First-principles data

Task: estimate the r2SCAN result for MnRh4AuGa2 intermetallic [P4/mmm].
Answer: stiffness matrix element C11 301 GPa, stiffness matrix element C12 121 GPa, stiffness matrix element C13 176 GPa, stiffness matrix element C33 256 GPa, stiffness matrix element C44 100 GPa and stiffness matrix element C66 47.0 GPa

Task: estimate the r2SCAN result for YSc2MgGa4 intermetallic [R-3m].
Answer: volume-normalised absorption cross-section of a small spherical particle in water over 400–700 nm 14 μm²/μm³ and volume-normalised absorption cross-section of a small spherical particle in water over 700–1350 nm 4.7 μm²/μm³

Q: What does r2SCAN+U give for YFe(AsO4)2 [I-4m2]?
A: The As 4p orbital occupancy per atom is 1.2, the centre of gravity of the occupied As 4p states with respect to the top of the valence band is -4.38 eV, the O 2p orbital occupancy per atom is 5.0 and the centre of gravity of the occupied O 2p states with respect to the top of the valence band is -2.12 eV.

Q: What does r2SCAN give for Sc2IrAu [P4/mmm]?
A: The Sc–Au nearest-neighbor distance is 2.86 Å and the Sc–Ir nearest-neighbor distance is 2.86 Å.

Q: What does r2SCAN give for the yttrium nickel germanide Y4Ni3Ge [Pmm2]?
A: The Drude plasma energy ħΩ_p is 2.91 eV, the r.m.s. Fermi speed is 3.05 ×10⁵ m/s, the λ × ρ0 is 20.4 ×10⁻¹⁶ Ω m², the ħω_p,min is 1.70 eV, the maximum plasma frequency is 3.45 eV and the ρλ product along the best axis is 15.5 ×10⁻¹⁶ Ω m².

Q: What does r2SCAN+rVV10 give for C10H8Cl2O3 [Cc]?
A: The calculated bandgap is 2.98 eV.

Q: What does HSE06 give for C7H6BrN3O [P-1]?
A: The calculated direct band gap is 3.91 eV and the calculated band gap including spin-orbit coupling is 3.85 eV.

Q: What does r2SCAN+rVV10 give for the barium aluminum plutonium sulfide Ba2AlPuS5 [Cmc2_1]?
A: The average Bader charge of Ba is 1.49 e, the average Bader charge of Al is 2.31 e, the average Bader charge of Pu is 1.80 e and the average Bader charge of S is -1.42 e.

Q: What does r2SCAN give for NdRhIn intermetallic [P-62m]?
A: The ρλ figure of merit along the worst transport axis is 24.5 ×10⁻¹⁶ Ω m².

Q: What does r2SCAN give for the lanthanum gallium nitride LaGaN [R-3m]?
A: The formation energy is -1.18 eV per atom.

Task: estimate the r2SCAN+rVV10 result for the lithium barium lanthanum telluride LiBaLaTe3 [Cmcm].
Answer: me* (DOS) 0.53 m_0, effective conduction band density of states (300 K) 9.6e+18 per cm³, energy separation between the two lowest conduction bands 0.38 eV, hole effective mass mp* 1.0 m_0, hole DOS effective mass 1.6 m_0 and 300 K effective density of valence-band states NV 5.2e+19 per cm³

Q: What does r2SCAN+rVV10 give for SnAs2 [Pa-3]?
A: The R at λ = 450 nm is 53 %, the R at λ = 550 nm is 52 %, the R at λ = 633 nm is 52 % and the R at λ = 650 nm is 53 %.

Task: estimate the r2SCAN+rVV10 result for β-Al2Te3.
Answer: E above hull 0.0 meV atom⁻¹, E_coh 3.53 eV per atom, mass per unit volume 4.36 g cm⁻³ and DFT+SOC formation energy -0.516 eV per atom
In experiments on Al2Te3 (phase not stated), the cohesive energy is 3.36 eV per atom (heats of formation), the density is 4.5 g/cm³ (300 K) and the formation enthalpy is -319 kJ/mol.

Q: What does r2SCAN+rVV10 give for the thallium magnesium tin sulfide Tl2MgSnS4 [I-42m]?
A: The me* (DOS) is 0.38 m_0, the effective conduction band density of states (300 K) is 6e+18 per cm³, the energy separation between the two lowest conduction bands is 1.65 eV, the hole effective mass mp* is 0.59 m_0, the hole DOS effective mass is 0.85 m_0 and the 300 K effective density of valence-band states NV is 2e+19 per cm³.

Task: estimate the r2SCAN result for Y5Pd2Bi intermetallic [I4/mcm].
Answer: average interband ε₂ between 800 and 2500 nm 37

Task: estimate the r2SCAN+U result for MgCoRuO6 [P-31c].
Answer: saturation magnetic polarisation Js 0.13 T and Fermi-level spin polarization 100 %

Q: What does r2SCAN give for Ti3PdC [Imma]?
A: The ε2^inter(0.5 eV) is 40, the ε2^inter(0.75 eV) is 35, the ε2^inter(1 eV) is 34, the ε2^inter(1.25 eV) is 28, the ε2^inter(1.5 eV) is 18 and the ε2^inter(2 eV) is 18.

Q: What does r2SCAN+rVV10 give for Sr4Te3 [R-3m]?
A: The mean atomic volume is 40.7 Å³/atom.

Task: estimate the HSE06 result for the lanthanum iridium oxide La4Ir6O19 [I23].
Answer: maximum absolute local magnetic moment on Ir (atomic-sphere integration) 0.71 Bohr magnetons and maximum absolute local magnetic moment on O (atomic-sphere integration) 0.13 Bohr magnetons

Q: What does r2SCAN give for Sc5Pt4Cu [P4/mmm]?
A: The reflection dip wavelength λ_dip is 430 nm and the minimum reflectance of the dip is 18 %.

Task: estimate the r2SCAN result for the neptunium nitride Np2N3 [Ia-3].
Answer: average Bader charge of Np 2.21 e and average Bader charge of N -1.48 e

Q: What does r2SCAN give for the copper silicide Cu5Si [Cm]?
A: The D(EF) is 0.30 per eV per atom.

Task: estimate the r2SCAN+U result for the magnesium manganese oxide Mg2MnO4 [Cmmm].
Answer: highest spin moment in any atom-centred sphere 2.66 Bohr magnetons

Q: What does r2SCAN give for YCo2SiC [Cmcm]?
A: The principal component of the electric field gradient at the silicon site is 2.29 ×10²¹ V/m², the quadrupole asymmetry parameter for silicon is 0.15, the principal component of the electric field gradient at the carbon site is -2.94 ×10²¹ V/m² and the quadrupole asymmetry parameter for carbon is 0.50.